Simulation summary

With HSE06 configuration-coordinate curves, we obtain for the barium–oxygen complex in 20 nm thick Ga17In19N36 an electron capture barrier ΔEb of 0.0853 eV.